Computed values

With HSE, we obtain for a (110)-oriented Na2Si2O5 surface (P21/c) (O-terminated, with Na2O3 beneath, from the bulk band edges) a VBM depth below vacuum of 8.03 eV. With DD-RSH-CAM, we obtain for the cadmium self-interstitial in wurtzite CdSe (P63mc) (remark: further charges may be stable) a PL FWHM (300 K, hole capture, initial charge +1) of 0.39 eV. Calculations on the (101) surface of Rb3Ta(O2)4 (I-42m) (ending in half a plane of Rb over O) with r²SCAN yield an occupied surface-state energy referenced to the valence band top of 0.21 eV and a directionally averaged tensile surface stress of 0.1 N/m. With r²SCAN, we obtain for a (101)-oriented Y2Ni3Si5 surface (Ibam) (Ni-terminated, with Si beneath) a directionally averaged tensile surface stress of 1.5 N/m. Calculations on a vacant oxygen site in Sr2ZnWO6 (P21/c) (4e site (0.31, 0.24, 0.03)) with r2SCAN with HSE06 band edges (remark: further charges may be stable; The perfect crystal gains by a distortion that a defect or a carrier set off in another calculation, so it is probably unstable at 0 K, and these numbers are for the undistorted form) yield a N_unpaired (q = +2) of 0.00, a N_unpaired (q = 0) of 0.00 and a N_unpaired (q = -1) of 1. Calculations on beryllium at the aluminum position adjacent to gallium at the aluminum position in w-AlN with PBE0 yield a binding energy of the complex (positive = bound) for Be_Al⁰ + Ga_Al⁰ -> (Be_Al-Ga_Al)⁰ of 0.02 eV and a binding energy of the complex (positive = bound) for Be_Al⁻¹ + Ga_Al⁰ -> (Be_Al-Ga_Al)⁻¹ of 0.03 eV. Calculations on a (110)-oriented B1 MnO surface (MnO-terminated, with MnO beneath) with r2SCAN+U yield a γ_surf of 1.63 J/m^2. Calculations on a (01-1)-oriented CuPtF6 surface (P-1) (terminated by a half layer of F, with a half layer of F and 2 F beneath) with r²SCAN yield a sphere-integrated magnetisation of the outermost copper atoms of 0.73 μ_B. Calculations on nitrogen at the tellurium position in Sr2TeF2 (I4/mmm) with r2SCAN with HSE06 band edges yield a zero-phonon line for hole capture in charge state -1 of 1.70 eV, a structural relaxation energy after a defect of charge -1 captures a hole of 0.78 eV, a peak photon energy emitted if hole capture by the -1 charge state is radiative of 0.92 eV and a PL FWHM (300 K, hole capture, initial charge -1) of 0.49 eV. Calculations on a (001)-oriented Ba3Nb2O2(PO4)4 surface (P-1) (O-terminated, with BaO beneath, from the bulk band edges) with HSE yield an EA of 2.50 eV. Calculations on a randomly substituted solid solution of (BaxSr1−x)2SiO4 (x = 0.625) (Pnma) with r²SCAN (remark: The cell didn't keep the structure that is given, since the atoms of one kind of site moved 0.26 Å together, so its values are those of a distorted form) yield an E_form of -3.26 eV/atom. With HSE, we obtain for La migration by the interstitial mechanism in Sc2O3 (Ia-3) (bixbyite, charge +3) an E_m (3D) of 2.73 eV.